Formula; System; Functional; P off-site displacement Δr [Å]
bixbyite In2O3; P incorporated on the O sublattice, q = +3, off-site relaxation to a geometry resembling P_i + neighboring vacancy; r²SCAN; 1.74